- D023 MgAg₃: GGA-PBEsol electrical resistivity at 300 K 3.5 μΩ cm
- PbBiSe₂ (space group R3̄m): r²SCAN formation enthalpy -0.37 eV/atom
- Na6MgCH4I8 (space group Pmm2): HSE06 calculated bandgap 3.82 eV
- ReAlSi (space group C2): r2SCAN+rVV10, averaged at 300 K avg. m_h* 0.30 m_0